optB88-vdW on rev-vdW-DF2 geometries run on unmodified iridium (111), ordered monolayer of the phosphonic acid C7H9O3P (R-PO(OH)2 → RPO3H* + ½ H2, R = benzyl), coverage 3.93 molecules nm⁻², 2 per surface cell (remark: not checked against measurements; noisy by about 0.05 eV) finished: work function of the unfunctionalized surface = 5.77 eV
PBEsol on HSE06 geometries run on β-N4Si3 (P6_3/m), magnesium-carbon pair (Mg_{Si}–C_{Si}), charge -1, spin 1/2, about C1 symmetry, nucleus: N with 2 Si at 1.68 Å and 1 Mg at 1.97 Å, 2.59 Å from the atom with the most spin finished: a_iso(¹⁴N) = 19.0 MHz, ¹⁴N dipolar HFCC A_dip (A∥ = A_iso + 2A_dip) = 14.0 MHz, CQ(¹⁴N) = -2.01 MHz, net unpaired spin inside the atomic Voronoi polyhedron = 0.281 electrons
r²SCAN molecular dynamics run on bare (110) face of Mo, one impact of a neutral 75 eV Ar atom, normally incident on a substrate at 0 K, aimed 0.1 Å off the outermost molybdenum atom, along a line 0.10 Å from top-layer molybdenum and 1.47 Å from molybdenum 2.1 Å beneath the top (remark: one trajectory, not a mean) finished: kinetic energy of the remaining atoms at the end of the simulation (701 fs) = 8.56 eV, ΔE_pot at end of run (701 fs) = 11.59 eV, energy extracted by the damping forces emulating the rest of the solid over the whole 701 fs run = 38.89 eV
LAK on r²SCAN geometries run on amorphous indium gallium zinc oxide with an atomic ratio of In:Ga:Zn = 3:2:1, O atom (bonded to 1 In, 1 Ga and 1 Zn; 2.46 Å from the defect) at an O vacancy (charge +2; the missing O was bonded to 1 In, 2 Ga and 1 Zn; nearest metals In at 2.3 Å, Ga at 2.3 Å, Ga at 2.4 Å, Zn at 2.9 Å and Ga at 3.0 Å) (remark: such values missed their lab check; a learned potential made the glass) finished: C_Q (e²qQ/h) of ¹⁷O = 4.79 MHz
r²SCAN+rVV10 run on a single In adatom at an A step (with a square microfacet) of Al(111) (remark: this method missed its lab check on barriers) finished: terrace hopping barrier, upper terrace = 0.019 eV, hopping activation energy along the base of the step = 0.224 eV, energy barrier for an adatom at the upper step edge to hop down to the lower terrace = 0.205 eV, Ehrlich–Schwoebel barrier for hopping (step-descent saddle energy minus terrace saddle energy) = 0.177 eV, energy barrier for an adatom at the upper step edge to descend by exchange with a step-edge atom = 0.198 eV, Schwoebel barrier for exchange at the step edge (descent saddle less terrace saddle) = 0.171 eV
HSE06 on r²SCAN geometries run on a-In2O3, In atom (bonded to 4 O; to 5 O without the defect; 2.19 Å from the defect) at an O vacancy with one H 3.8 Å away (charge -1; as H on metal; the missing O was bonded to 3 In; the metals nearest to the vacant site are In at 1.8 Å, In at 1.9 Å, In at 2.2 Å, In at 3.5 Å and In at 3.5 Å) (remark: such values missed their lab check, which had only other elements; a learned potential made the glass; it may ionize in a larger cell; metals trap two of the electrons, and in HSE06 such forms are almost never as stable as charge +1) finished: ¹¹⁵In quadrupolar coupling constant C_Q = -393 MHz
TASK run on H_i near the a-Al2O3/bixbyite In2O3(001) interface, 2.1 Å into bixbyite In2O3 from interface 1, bonded to 1 O in charge state +1 and to 1 In in charge state -1 (remark: one site in one model; not converged with the cell's size; its depth differs with its charge; the same calculation in HSE06 missed its lab check) finished: U_eff (q = 0) = -3.26 eV
r²SCAN+rVV10 run on OSG network (SiCOH) of composition Si22C22O33H66 with as many CH3 groups as silicon atoms, reaction Si-O + CH3OH → Si-OCH3 + H-O of one molecule with one Si-O bond, one bond chosen as representative, 1.63 Å long, coordination 3 O + 1 C at the attacked Si and 2 Si at the leaving O, angle at that O 148° (remark: this method missed its lab check on reaction energies; the glass is a bond-switching model) finished: ΔGr (T = 25 °C, pi = 1 bar for every gas) = 0.69 eV, ΔGr (T = 400 °C, pi = 1 bar for every gas) = 1.35 eV, ΔGr (T = 900 °C, pi = 1 bar for every gas) = 2.18 eV
LAK ΔSCF on r²SCAN geometries run on amorphous indium gallium zinc oxide with an atomic ratio of In:Ga:Zn = 1:2:1, O atom (of a hydroxyl; neighbours Ga at 1.93 Å (which has 5 O), Ga at 1.94 Å (4 O); H at 0.970 Å; 0.97 Å from the defect) at interstitial H (charge +1; as a hydroxyl; nearest metals Ga at 2.5 Å, Ga at 2.5 Å, Zn at 2.9 Å, In at 3.0 Å and In at 3.9 Å) (remark: a learned potential made the glass; without the cell's charged background, about 0.2 eV higher per unit of positive charge) finished: ΔBE(O 1s) relative to the O mean in the defect-free film = 2.24 eV
HSE06 run on Hf on Si's site near the interface of SiO2 on the polar faces of 4H-SiC, 2.5 Å into the amorphous SiO2 from interface 2, the C face, (000-1), of 4H-SiC against SiO2, at a site bonded to 1 C + 3 O (remark: one site in one model; includes a wider rearrangement of the stack; its rebonding leaves an atom further out short of a bond; this method missed its lab check; includes rebonding) finished: optical charge-transition level from charge -1 to -2, relative to the 4H-SiC VBM = 3.12 eV, lattice relaxation energy following the vertical -1 → -2 transition = 0.59 eV, offset ΔQ of the potential energy minima in the configuration coordinate diagram, -1/-2 = 7.8 amu^½ Å
r²SCAN+rVV10 run on otherwise H-covered Ge(001)-2×1, reaction Ge2H6(g) → GeH3* + GeH3* (dissociative adsorption; GeH3 goes to the Ge atom and GeH3 to the Sn atom) at neighbouring atoms of two dimers in one row (bare Ge and bare Sn), 2.56 nm² cell (remark: not checked against measurements) finished: reactant adsorption energy (negative if bound) = -0.56 eV, reaction energy relative to the separated reactants = -2.05 eV
rev-vdW-DF2 run on elementary step SiH3N(CH3)2* → N(CH3)2* + SiH3* on the Si-terminated C54-TiSi2(111) slab bearing 1.7 C6H6 species per nm², surface cell area 1.82 nm² (remark: this method missed its lab check on clean surfaces' barriers; the barrier may be too high, as the path starts above the reactants' lowest state; any barrier to entering the layer is left out) finished: energy of the activated complex relative to the reactant in the gas phase = -0.70 eV